Simulation summary

A vacancy of O next to a vacancy of O in ZrSiO4 [I41/amd] (charge +1, spin 1/2, about C2v symmetry, nucleus: Si with 2 O at 1.65 Å, with the most spin) was studied in DD-PBE0 on HSE06 geometries (remark: the isotropic part lacks core polarization), where its isotropic ²⁹Si hyperfine coupling a equals 67.7 MHz and its axial ²⁹Si hyperfine coupling b (A∥ = a + 2b) equals -33.5 MHz. Within ωB97M-V/C-PCM//B3LYP-D4, the aqueous cleavage of the Si-Si bond of SiF3-SiH3 (a cluster model of silicon) by HF2⁻ with NH4⁺ (3 further explicit waters, etchant at 1 mol/L, its parts already together, an alternative to the lowest path found, associative path) (remark: this method missed its lab check) is found to have a Gibbs energy barrier at 25 °C (largest rise from the reactants or any minimum reached first) of 76.0 kJ/mol.